{"formula": "Cu4Au3Rh (100)", "sg": "C2/m, monoclinic", "case": "6.0 Å film", "xc": "PBEsol", "work function [eV]": 5.08}
{"formula": "BiSnAu2 (100)", "sg": "Pmmn, orthorhombic", "case": "4.4 Å film", "xc": "vdW-DF3-opt1", "work function [eV]": 4.27}
{"formula": "AuCu2SiS4", "sg": "I-42m", "case": "(100) surface, 10.7 Å film", "xc": "HSE06", "work function [eV]": 6.55}
{"formula": "Co2BaN2 (101)", "sg": "I4/mcm, tetragonal", "case": "7.5 Å film", "xc": "vdW-DF2", "work function [eV]": 3.75}
{"formula": "NiPt2Si4 (11-20)", "sg": "R-3m, rhombohedral", "case": "9.4 Å film", "xc": "HSE12s", "work function [eV]": 4.98}
{"formula": "Al6Ni3PtCo2 (100)", "sg": "P2/m, monoclinic", "case": "12.2 Å film", "xc": "r2SCAN+rVV10", "work function [eV]": 4.82}
{"formula": "Al12Re (001)", "sg": "Im-3, cubic", "case": "11.2 Å film", "xc": "HSE12s", "work function [eV]": 3.97}
{"formula": "Ru12W (001)", "sg": "Im-3, cubic", "case": "7.1 Å film", "xc": "HSE06", "work function [eV]": 4.83}
{"formula": "SnAu2Sb (11-20)", "sg": "R-3m, rhombohedral", "case": "14.2 Å film", "xc": "r2SCAN", "work function [eV]": 4.62}
{"formula": "trimanganese silicide (Mn3Si)", "sg": "Pmmn, orthorhombic", "case": "(001) face, 4.2 Å film", "xc": "r2SCAN", "remark": "doubtful: the cells may differ in a second way, such as a distortion that only some of them made, so their differences needn't come from the stated change", "work function [eV]": 4.62}
{"formula": "TiZr3Se2Te6", "sg": "P2/m, monoclinic", "case": "ultrathin sheet, 1 layer", "xc": "rev-vdW-DF2", "work function [eV]": 5.10}
{"formula": "ZrNbTe4", "sg": "C2/m", "case": "sheet, 2 layers", "xc": "v2-sregTM", "work function [eV]": 4.79}
{"formula": "Sc5GeS5", "case": "(100) film, about 11 Å thick (on the ordered crystal's own axes), with Y for the outermost Sc", "xc": "r2SCAN", "work function [eV]": 3.19}
{"formula": "Zn6Au3Ca2 (10-10)", "sg": "P-62m, hexagonal", "case": "13.2 Å film", "xc": "r2SCAN", "work function [eV]": 3.76}
{"formula": "Nb3AsP2 (010)", "sg": "Fdd2, orthorhombic", "case": "10.7 Å film", "xc": "r2SCAN", "work function [eV]": 3.88}
{"formula": "Al5AuRu4 (101)", "sg": "P4/mmm, tetragonal", "case": "8.9 Å film", "xc": "r2SCAN+rVV10", "work function [eV]": 3.91}
{"formula": "Ag2Au2La (101)", "sg": "I4/mmm, tetragonal", "case": "11.5 Å film", "xc": "r2SCAN", "work function [eV]": 4.12}
{"formula": "ZrSc4Mg (110)", "sg": "P4/mmm, tetragonal", "case": "11.3 Å film", "xc": "PBEsol", "work function [eV]": 3.22}
{"formula": "Mo2CSi (11-20)", "sg": "P-6m2, hexagonal", "case": "7.4 Å film", "xc": "r2SCAN+SOC", "work function [eV]": 4.20}
{"formula": "CuAg3 (100)", "sg": "P4/nmm, tetragonal", "case": "5.7 Å film", "xc": "PBEsol", "work function [eV]": 4.40}
{"formula": "ZnY3N (100)", "sg": "Cmcm, orthorhombic", "case": "7.0 Å film", "xc": "HSE06", "work function [eV]": 2.46}
{"formula": "AlIr2Mo (110)", "sg": "P4/mmm, tetragonal", "case": "4.0 Å film", "xc": "HSE06", "work function [eV]": 4.84}
{"formula": "LaYPdCu", "sg": "F-43m", "case": "(110) surface, 5.0 Å film", "xc": "HSE06", "work function [eV]": 2.63}
{"formula": "Nb2WMo3", "sg": "Cmmm", "case": "(010) surface, 20.2 Å film", "xc": "HSE06", "work function [eV]": 4.62}